{"compound": "WRu2Si", "system": "(110) film, about 8 Å thick (on the ordered crystal's own axes)", "method": "r²SCAN", "electron work function [eV]": 4.69}
{"compound": "CaMg2Cu4", "system": "film with its surfaces parallel to the (100) planes, approximately 8 Å thick, indexed in the ordered unit cell, with Ni on the outermost Cu sites", "method": "optB88-vdW", "remark": "doubtful", "N(E) within ~0.2 eV of EF [states/eV per atom]": 0.649}